Simulation summary

Compound; Space group; Theory; Remark; Formation energy per atom [eV per atom]
trigonal Hg3In2GaTe3I3; P31m; MACE-MPA-0+D3(BJ) (machine-learned potential); -; -0.4
monoclinic Ga2Te4S; C2/m; rev-vdW-DF2; -; -0.2
NbCu2; P6/mmm; r2SCAN+D3(BJ)-ATM; -; 0.0
tetragonal SrMg2Ag4; I4/mmm; BLYP; doubtful: it includes the strain energy of another functional's geometry; -0.3
orthorhombic AlGaTiO5; Cmc21; PBEsol; -; -2.8
monoclinic MgPt2Si2; C2/m; LDA; doubtful: it includes the strain energy of another functional's geometry; -0.7
trigonal Pb6Se5Te; P-3m1; PET-OMAD-S (machine-learned potential); -; -0.5
hexagonal YPt2Ga; P63/mmc; r2SCAN; -; -1.1